Calculated properties

a-InGaZnO (In:Ga:Zn = 2:1:2), O atom (of a hydroxyl; neighbours Zn at 1.92 Å (which has 4 O), In at 2.18 Å (5 O); H at 0.990 Å; 0.99 Å from the defect) at interstitial H (charge +1; as a hydroxyl; nearest metals Zn at 2.4 Å, In at 2.5 Å, Ga at 2.5 Å, Ga at 2.5 Å and Zn at 2.6 Å), broadened by 1 eV, energy scale aligned to the experimental peak of ZnO / r²SCAN with a full core hole (remark: not checked against measurements; a learned potential made the glass) / σ_peak of the O K-edge absorption (single peak) 1.54 Mb
F-doped amorphous In-Zn-O (one F_O, In:Zn = 1:1), O site originally coordinated by three Zn at 1.92, 1.96 and 2.04 Å and one In at 2.21 Å / HSE06 (relaxed in HSE06) (remark: a learned potential made the glass; not checked against measurements; one site in one model; includes a lasting rearrangement of the glass) / reaction energy ΔE for V_O (charge 0) + ½F2 → filled site (charge +1) with E_F at the conduction band minimum (negative if favourable) -4.88 eV / reaction energy ΔE for V_O (charge +2) + ½F2 → filled site (charge +1) with E_F at the conduction band minimum (negative if favourable) -4.10 eV
decomposition of surface-bound C2H6 to 2 surface-bound CH3 fragments on the Rh(211) facet / optB88-vdW//rev-vdW-DF2 (remark: not checked against measurements) / reaction energy with each species adsorbed separately -0.16 eV
an O vacancy near the interface of orthorhombic Hf0.5Zr0.5O2(100) on amorphous SiO2, 1.9 Å into the amorphous SiO2 from interface 1, at a site bonded to 2 Si / r2SCAN meta-GGA (remark: one site in one model; a metastable level in HSE06; the same calculation in HSE06 missed its lab check) / Fermi energy, from the orthorhombic Hf0.5Zr0.5O2 VBM, at which charge states +1 and 0 are equally stable 0.33 eV